First-principles data

AlN, nearest-neighbor N_{i}–Sc_{Al} pair, charge 0, spin 1/2, about Cs symmetry, nucleus: Al with 5 N at 1.88 to 2.03 Å, 2.01 Å from the atom with the most spin
functional: PBEsol on HSE06 geometries
quadrupole coupling constant C_Q(²⁷Al): 11.5 MHz
∫(ρ↑ − ρ↓) dV over the atom's Voronoi cell: 0.025 electrons